DFT results

Formula  Space group  Case  Theory  Remark  Result
tetragonal ZrSiO$_4$  I4$_1$/amd, No. 141  zirconium vacancy paired with fluorine substituting for oxygen, charge 0, spin 1/2, about C1 symmetry, nucleus: Zr with 8 O at 1.98 to 2.41 Å, 2.41 Å from the atom with the most spin  DD-PBE0 on HSE06 geometries  this charge is never the stable one  ⁹¹Zr nuclear quadrupole coupling constant (NQCC) -48.0 MHz; spin-up minus spin-down electron count in the atom's Voronoi cell -0.008 electrons
monoclinic ZrO$_2$  -  tantalum substituting for zirconium paired with calcium substituting for zirconium, charge -2, spin 1/2, about C1 symmetry, nucleus: Zr with 7 O at 2.07 to 2.27 Å, 3.46 Å from the atom with the most spin  HSE  not checked against measurements  ⁹¹Zr nuclear quadrupole coupling constant (NQCC) -19.4 MHz; η$_Q$ 0.38
ordered Hf$_{0.5}$Zr$_{0.5}$O$_2$  Pc, No. 7  oxygen vacancy paired with yttrium substituting for zirconium, polar orthorhombic phase, Hf and Zr in alternate (001) planes, charge 0, spin 1/2, on the O site with 1 Hf and 2 Zr at a mean 2.11 Å, about C1 symmetry, nucleus: Zr with 6 O at 2.01 to 2.25 Å, 3.59 Å from the atom with the most spin  DD-PBE0 on HSE06 geometries  -  ⁹¹Zr nuclear quadrupole coupling constant (NQCC) -36.2 MHz; spin-up minus spin-down electron count in the atom's Voronoi cell 0.181 electrons